With r2SCAN+rVV10//rev-vdW-DF2, we obtain for the cleavage of AlH(CH₃)₂I* into AlH(CH₃)₂* and I* on Al/Cu-terminated η2-CuAl(001) (setting with b shortest and a longest) (remark: the same calculation in rev-vdW-DF2 missed its lab check) an intrinsic activation energy of the surface step, from the adsorbed reactant of 0.36 eV.
With RPBE//rev-vdW-DF2, we obtain for the reaction TaBr5* → TaBr4* + Br* on Si-terminated TaSi2(10-12) precovered with 6.5 CH3 per nm² (1.53 nm² cell) (remark: the surface itself rearranges; the saddle has no imaginary mode on a rigid slab; the layer rearranges into a higher form than its reference, and a lower one may exist; getting through the layer probably has a higher barrier; the reactant is unbound in this method, so this means little) an intrinsic activation energy of the surface step, from the adsorbed reactant of 2.61 eV.
Calculations on the elementary step *SiHCl₃ → *SiCl₃ + *H on Si-terminated C54-TiSi₂(111) in the presence of 3.7 preadsorbed N(CH₃)₂ per nm² (slab cell with a surface area of 1.36 nm²) with RPBE//rev-vdW-DF2 (remark: the barrier may be too high, as the path starts above the reactants' lowest state; the layer rearranges into a higher form than its reference, and a lower one may exist; DFT didn't follow the whole path; the reactant is unbound in this method, so this means little) yield an intrinsic activation energy of the surface step, from the adsorbed reactant of 1.91 eV.
With RPBE//rev-vdW-DF2, we obtain for the reaction Si2Cl6* → 2 SiCl3* on Co/Si-terminated CoSi(100) precovered with 6.8 Cl per nm² (slab cell with a surface area of 1.17 nm²) (remark: the layer rearranges into a higher form than its reference, and a lower one may exist; only an estimate, as no saddle converged; the reactant is unbound in this method, so this means little) an intrinsic activation energy of the surface step, from the adsorbed reactant of 5.80 eV.
With r2SCAN+rVV10//rev-vdW-DF2, we obtain for (CH₃)₃CNH₂(ads) → (CH₃)₃CNH(ads) + H(ads) on Mo(110) at a CH₂CHCH₂ precoverage of 2.7 nm⁻² (slab cell with a surface area of 1.12 nm²) (remark: the same calculation in rev-vdW-DF2 missed its lab check on clean surfaces' barriers; the barrier may be too high, as the path starts above the reactants' lowest state) an intrinsic activation energy of the surface step, from the adsorbed reactant of 0.92 eV and a change in transition-state energy from the clean surface, with both energies relative to the gas of 0.73 eV.
Calculations on the reaction Rh(C2H4)2(acac)* → Rh(C2H4)(acac)* + C2H4* on Rh(111) precovered with 10.2 O per nm² (1.57 nm² cell, acac: acetylacetonate) with r2SCAN+rVV10//rev-vdW-DF2 (remark: the same calculation in rev-vdW-DF2 missed its lab check on clean surfaces' barriers; the energy of spin polarization is rev-vdW-DF2's; includes a transfer of charge that depends on the cell, and is probably overstated; the slab's lower magnetic state isn't used) yield an intrinsic activation energy of the surface step, from the adsorbed reactant of 1.16 eV.
Calculations on the elementary step MoNBr₃* → MoBr₃* + N* over Mo/N-terminated β-Mo₂N(001) with rev-vdW-DF2 (remark: this method missed its lab check; the barrier may be far too high, as the path may not begin at the reactant's lowest pose; a reactant or product has no intact minimum; further bonds break past the saddle) yield an intrinsic activation energy of the surface step, from the adsorbed reactant of 1.26 eV.
With rev-vdW-DF2, we obtain for the reaction Ir(acac)(CO)2* → Ir(CO)2* + acac* on Ir(111) precovered with 15.5 Zn per nm² (1.61 nm² cell, acac: acetylacetonate) (remark: this method missed its lab check on clean surfaces' barriers; DFT didn't follow the whole path) an intrinsic activation energy of the surface step, from the adsorbed reactant of 0.75 eV and an E_TS − E(gas-phase reactant) of -0.12 eV.
With optB88-vdW//rev-vdW-DF2, we obtain for the reaction Co(acac)3* → Co(acac)2* + acac* on Si-terminated CoSi2(111) precovered with 6.1 H per nm² (1.49 nm² cell, acac: acetylacetonate) (remark: the same calculation in rev-vdW-DF2 missed its lab check on clean surfaces' barriers; DFT didn't follow the whole path) an intrinsic activation energy of the surface step, from the adsorbed reactant of 0.79 eV and an E_TS − E(gas-phase reactant) of -0.11 eV.
With r2SCAN+rVV10//rev-vdW-DF2, we obtain for the 2,3-dimethylbutadiene (dmbd) ligand-loss step Ru(dmbd)(CO)₃* → Ru(CO)₃* + dmbd* on Ru(101̄5) precovered with 5.9 NH per nm² (1.69 nm² cell, dmbd: 2,3-dimethylbutadiene) (remark: the same calculation in rev-vdW-DF2 missed its lab check on clean surfaces' barriers; the layer rearranges into a higher form than its reference, and a lower one may exist; an adsorbed state may be short-lived; the search may have missed a lower arrangement of the layer) an intrinsic activation energy of the surface step, from the adsorbed reactant of 0.82 eV.
Calculations on the reaction Hf(NH3)Cp2* → HfCp2* + NH3* on Hf/N-terminated HfN(100) with rev-vdW-DF2 (remark: this method missed its lab check; the saddle has no imaginary mode on a rigid slab) yield an intrinsic activation energy of the surface step, from the adsorbed reactant of 0.24 eV.
Calculations on the reaction COH* → OH* + C* on Al-terminated D023-ZrAl3(110) with r2SCAN+rVV10//rev-vdW-DF2 (remark: the same calculation in rev-vdW-DF2 missed its lab check; the top lies below the separated reactants or products) yield an intrinsic activation energy of the surface step, from the adsorbed reactant of -0.10 eV.